Simulation summary

MnFe2Si (#225) by r2SCAN -> largest local moment 2.76 μB, Js 0.00 T, absolute DOS spin polarization at EF 0.00 %, ferromagnetic stabilization energy relative to the lowest competing magnetic order -50 meV per magnetic atom; vs observed: saturation moment per atom 0.44 μB (L21, spontaneous magnetisation at 4.2 or 5 K)
Al2GeTe (#122) by derived from AMSET without the carriers' screening of phonons (r2SCAN's bands fitted to HSE06's, with spin-orbit coupling), and from the phonons' Boltzmann equation (r2SCAN) -> dimensionless figure of merit at 600 K, optimised over electron concentration, with the phonon thermal conductivity scaled from 300 K 0.16
ZnCdCa2S4 (111) (#121) by r2SCAN -> surface energy σ 0.52 J m-2
1T-lithium titanium disulfide (#164) by r2SCAN+rVV10 -> bulk modulus K 61 GPa